LaOF in Pnma by r2SCAN → mean Bader basin volume (La) 18.3 Å³, mean Bader basin volume (O) 16.0 Å³, mean Bader basin volume (F) 13.4 Å³
cesium yttrium beryllium chloride CsYBe2Cl8 in #148 by r²SCAN+rVV10 → mean Bader charge (Cs) 0.89 e, mean Bader charge (Y) 2.21 e, mean Bader charge (Be) 1.73 e, mean Bader charge (Cl) -0.82 e
calcium scandium sulfide Ca4ScS5 in #139 by r2SCAN → volume 21.8 Å³/atom
C17H13NOS2 in #2 by r²SCAN + SOC → valence spin splitting 0.00 meV, valence spin splitting coefficient α 0.00 eV Å, conduction spin splitting 0.00 meV, conduction spin splitting coefficient α 0.00 eV Å
VSi2O6 in C2/c by HSE06 → sizes of the largest moments within atomic spheres (V) 0.77 μB
intermetallic Sc3Rh2Ag in #123 by r2SCAN (remark: metallic, and in good metals electrons carry most of the heat) → electronic thermal conductivity by Wiedemann Franz at 300 K 58 W/(m K), bulk over shear modulus 2.66, longitudinal sound speed 5.05 km/s, transverse sound speed 2.53 km/s, mean sound speed 2.84 km/s, Debye temperature 324 K, minimum lattice thermal conductivity 0.83 W/(m K)
V2Mo8Al in C2/m by r2SCAN → absorption of a small sphere in water (400 to 700 nm) 9.1 μm²/μm³, absorption of a small sphere in water (700 to 1350 nm) 2.8 μm²/μm³
intermetallic YPd2Al5 in #71 by r2SCAN → nearest neighbours (Pd–Al) 2.43 Å, nearest neighbours (Y–Pd) 3.15 Å